At the DFT (r2SCAN) level, Al_Zr-C_O in monoclinic ZrO2 (charge +3, at a 3-fold site of O, C1 symmetry, local vibrational mode: the 3rd highest of 3) (remark: its lab check passed, but had no case like this; may lie within the host's longitudinal optical band) shows a harmonic vibrational frequency of 828 1/cm and a harmonic frequency with ¹³C substituted for ¹²C at the defect C atom of 821 1/cm.
At the r2SCAN+rVV10 level, HF/h-BN (single molecule, free-standing monolayer, vacancy of one N and its three neighbours, 6 rim atoms replaced by O) (in its physisorption well) shows a perpendicular distance d of the centre of mass from the sheet's central plane of 2.03 angstrom, a lateral dist. from CoM to defect center of 0.88 angstrom, an angle between the line from the molecule's F to its H and the normal that points away from the sheet of 160 degrees, a net molecular charge (Bader) of -0.03 e, a minimum distance between H of the molecule and O of the sheet of 2.04 angstrom and a F-H bond length in the molecule of 0.942 Å.